Calculated properties

The Al<sub>Si</sub>-V<sub>C</sub> associate in 3C-SiC (3C polytype, charge 0, spin 1/2, about Cs symmetry, nucleus: Si with 3 C at 1.86 to 1.91 Å, 3.22 Å from the atom with the most spin, mean of 2 alike) was studied in r²SCAN on HSE06 geometries (remark: the isotropic part lacks core polarization), where its isotropic hyperfine interaction with the ²⁹Si nucleus equals -96.7 MHz and its axial component b of the ²⁹Si hyperfine tensor (A∥ = a + 2b) equals -10.9 MHz.